Computed values

compound	space group	measured	theory	theoretical widest gap near the Fermi level [eV]	theoretical gap between filled and empty levels [eV]	largest spin moment on one atom [μB]
CdFe2O4	I41/amd	CdFe2O4 (Fd-3m): band gap = 2.3 eV (n-type electrode)	CAM-B3LYP	6.109	6.109	4.190